Simulation summary

- Sr2RuAlO6 (Fm-3m), +1.5% (001) biaxial strain: r²SCAN (remark: not the ground state; without LO-TO splitting) top optical phonon 804 cm-1
- ordered Lu2Te0.5S2.5 (Pm): r²SCAN hole mass (harmonic mean over directions) 0.629 m_e, highest zone-centre vibration of the computed cell 319.8 cm⁻¹, energy of mixing from Lu2Te3 and Lu2S3 in the P21/m structure 20.08 meV/atom
- MoRh (P4/mmm): r²SCAN (remark: without LO-TO splitting) top optical phonon 190 cm-1
- NaInS2 (C2): r²SCAN energy of formation -1.06 eV/atom
- Ba2CaAl (P4mm), using the Sr2CaAl cell parameters: GGA-PBEsol mean distance to the nearest neighbour 3.403 Å, mean distance from the Ba site to its 13 nearest neighbours 4.010 Å
- Ag2Sb (Fm-3m), using the Rh2Sb cell parameters: HSE density of states within about 0.2 eV of the Fermi level 0.244 states/eV per atom, mean Fermi velocity 13.92 10⁵ m/s
- Ba4Cu (Pm-3m): r2SCAN+D3(BJ)-ATM density of states within about 0.2 eV of the Fermi level 0.983 states/eV per atom
- Mg3Y2Lu (P4/mmm): GGA-PBEsol density 4.531 g/cm³, mean distance to the nearest neighbour 3.223 Å, lattice constant a 3.728 Å, lattice constant c 11.22 Å, mean distance from the Lu site to its 8 nearest neighbours 3.197 Å
- LiF: HSEsol calculated band gap 11.37 eV; vs experiment: band gap 13.6 eV (NaCl structure)
- ScAgO2 (P6_3/mmc), -1% (0001) biaxial strain: GGA-PBEsol hole mass (harmonic mean over directions) 1.314 m_e, energy relative to the unstrained cell 2.272 meV/atom, mean in-plane stress, positive in tension -2.443 GPa
- Al6As5Sb (Pmm2): PET-OMat-S+D3(BJ) (machine-learned potential) lowest optical phonon at the zone centre (negative if imaginary) 54.94 cm⁻¹, mean lattice thermal conductivity at 300 K 33.61 W/(m K), mean lattice thermal conductivity at 300 K with a single isotope of each element 33.84 W/(m K)
- ZnBiI (Cmcm), using the ZnSbI cell parameters: rVV10 (remark: without LO-TO splitting) top optical phonon 191 cm-1
- Y6AlSnC2 (Fm-3m): r²SCAN density 5.010 g/cm³, mean distance to the nearest neighbour 2.645 Å, lattice constant a 9.769 Å, mean distance from the Al site to its 12 nearest neighbours 3.454 Å
- CdSnF6 (P312), using the MgSnF6 cell parameters: GGA-PBEsol (remark: without LO-TO splitting) top optical phonon 616 cm-1
- CdSnS (P2_1/m): GGA-PBEsol (remark: doubtful: the cells may differ in a second way, such as a distortion that only some of them made, so their differences needn't come from the stated change) volume 24.5 Å³/atom
- HfPtSe2Te2 (Pm): HSE06+D3(BJ) volume 23.9 Å³/atom
- CaZrO3 (Pm-3m), using the CaGeO3 cell parameters: LDA (VWN) calculated band gap 2.89 eV
- Sc2Al3AgSe8 (Imm2): r²SCAN hole mass (harmonic mean over directions) 0.444 m_e, highest zone-centre vibration of the computed cell 353.2 cm⁻¹, energy of mixing from Sc5AgSe8 and Al5AgSe8 in the F-43m structure 12.08 meV/atom
- KZn4P3 (R-3m): GGA-PBEsol lowest optical phonon at the zone centre (negative if imaginary) 47.45 cm⁻¹
- MnAl5 (P-62m), +0.5% (0001) biaxial strain: WC calculated band gap 0.00 eV
- VNi6Bi (P4/mmm), -3% (001) biaxial strain, out-of-plane dimension fixed: HSE lowest optical phonon at the zone centre (negative if imaginary) 62.62 cm⁻¹
- Ba2Nb2O7 (C2/m): PET-OMAD-S (machine-learned potential) shear modulus (Hill average) 16.18 GPa, Young's modulus (Hill average) 43.93 GPa, Poisson's ratio (Hill average) 0.357, longitudinal speed of sound in a polycrystal 4.120 km/s, transverse speed of sound in a polycrystal 1.940 km/s, elastic Debye temperature 239.1 K
- ZnN2F2 (C2/m), at 2 GPa: rVV10 lattice constant a 5.548 Å, lattice constant b 3.192 Å, density 3.333 g/cm³, mean distance to the nearest neighbour 1.688 Å, shortest distance from F to its first shell of neighbours 2.077 Å, longest distance from F to its first shell of neighbours 2.084 Å
- MnCo2Al (Fm-3m): HSE12s (remark: doubtful) lowest optical phonon at the zone centre (negative if imaginary) 176.1 cm⁻¹
- inverse Heusler Fe2CoGa: HSE (remark: doubtful: the k-mesh, or the interpolation on it, may be too coarse) lowest optical phonon at the zone centre (negative if imaginary) 117.4 cm⁻¹
- VMo (Cmmm), using the VAl cell parameters: HSE density of states within about 0.2 eV of the Fermi level 0.707 states/eV per atom, mean Fermi velocity 6.414 10⁵ m/s
- GdLaON (P2/m): WC net moment 1.72 μB/atom
- Sb2O5 (Fdd2), +1% (001) biaxial strain: r²SCAN lattice constant a 9.116 Å, lattice constant b 18.44 Å, density 5.300 g/cm³, mean distance to the nearest neighbour 1.915 Å, shortest distance from Sb to its first shell of neighbours 1.907 Å, longest distance from Sb to its first shell of neighbours 1.980 Å; vs experiment: unstrained Sb2O5 (C2/c): density 6.7 g/cm³
- RuAsO4 (I4_1md): GGA-PBEsol (remark: without LO-TO splitting) top optical phonon 759 cm-1
- Li2HfO3 (C2/m): r2SCAN+D3(BJ)-ATM highest zone-centre vibration of the computed cell 667.0 cm⁻¹
- MgHfZn4 (P6/mmm): GGA-PBEsol (remark: without LO-TO splitting) top optical phonon 276 cm-1
- SrScAgTe3 (Cmcm): GGA-PBEsol lowest optical phonon at the zone centre (negative if imaginary) 38.68 cm⁻¹